Calculated properties

1. Cr6ZrGe6 (space group P6/mmm), -2.25% uniaxial strain along [0001]: r²SCAN electronic density of states near the Fermi level (within about 0.4 eV) 0.751 states/eV per atom, total energy per atom referenced to zero strain 8.958 meV/atom, applied uniaxial stress (σ > 0 for tension) -9.311 GPa
2. Pb4CdS3Se2 (space group I4/mmm): AM05 calculated Eg 0.8 eV
3. Co3Fe3Mn (space group Fmm2), +2.4% uniaxial strain along [010]: GGA-PBEsol magnetic moment per atom 2.0 Bohr magnetons per atom
4. PtZr2S2Se4 (space group P3m1): HSE03 calculated direct gap Eg,dir 1.064 eV
5. Ti3W5 (space group Im-3m): AM05 electronic density of states near the Fermi level (within about 0.2 eV) 1.306 states/eV per atom
6. V4TaZr (space group Cm): HSE06 calculated Eg 0.0 eV
7. ordered Mg0.5Zn0.5Se (space group R3m), +2.4% biaxial strain in the (10-10) plane: LDA effective mass of electrons 0.12 m_0
8. PbZrSi2O7 (space group C2): MS2 calculated direct gap Eg,dir 3.850 eV